Crystal & Symmetry & System & Theory & Remark & Result \\
\hline
La5YO9 & P3m1, no. 156 & neutral La-site vacancy (VLa) (site 5 of 5), 45-atom cell & DFT-PBE & - & computed largest E_g near the Fermi energy 3.811 eV; computed HOMO-LUMO gap 0.000 eV \\
Zn3CdO4 & P-43m & - & DFT-PBE & doubtful: the gap is so narrow that the bands may be inverted & hole effective mass (harmonic mean over directions) 0.197 m_0 \\
Cd6S3Te2Se & P31m & - & DFT-PBE & - & aggregate compressional wave velocity V_P 3.519 km/s; v_t (polycrystal) 1.698 km/s; Debye characteristic temperature from elastic data 183.2 K \\
Hf2GeSiO8 & I-4, no. 82 & neutral O-site vacancy (VO) (next to 1 Ge), 24-atom cell, from the pure elements & SevenNet-0+D3(BJ) (machine-learned potential) & - & formation enthalpy 4.31 eV \\